Cu3TaAs2I2 (space group Cmm2); HSE06 hybrid DFT; calculated electronic band gap 1.06 eV
AsNbS4 (space group I-4); MACE-MPA-0 (machine-learned potential); volume per atom 29.7 A^3/atom
IrCu6Al (space group R-3m); DFT-LDA; volume per atom 11.8 A^3/atom
SrNi2Ag3 (space group P6/mmm); MACE-MPA-0 (machine-learned potential); formation energy from the elements 0.02 eV per atom